Calculated properties

r2SCAN meta-GGA gives magnesium metastannate in R32 an E_form of -2.34 eV atom⁻¹.
PW91 gives TiNbAl4 in Amm2 an E_form of -0.34 eV atom⁻¹.
DFT-LDA gives InCuO in C2/m (remark: doubtful: it includes the strain energy of another functional's geometry) an E_form of -0.59 eV atom⁻¹.
DFT-LDA predicts that BiPN2Cl4 in Cm (remark: doubtful: it includes the strain energy of another functional's geometry) has an E_form of -0.27 eV atom⁻¹.